DFT results

alpha-Al2O3 in R-3c, Ca on Al's site next to Zn on Al's site, charge -1, spin 1/2, about C1 symmetry, nucleus: Al with 6 O at 1.85 to 1.96 Å, 1.91 Å from the atom with the most spin by hybrid DFT (HSE06) (remark: the isotropic part lacks core polarization) -> principal ²⁷Al hyperfine value (smallest in size) -6.24 MHz, principal ²⁷Al hyperfine value (middle in size) -12.3 MHz, principal ²⁷Al hyperfine value (largest in size) -12.3 MHz